First-principles data

ordered Cs0.5Rb0.5AgSe in No. 99, using the CsRbNa2Se2 cell parameters
functional: r²SCAN+D3(BJ)
remark: doubtful
direction-averaged optical dielectric constant: 5.380
isotropically averaged refractive index n(λ → ∞): 2.320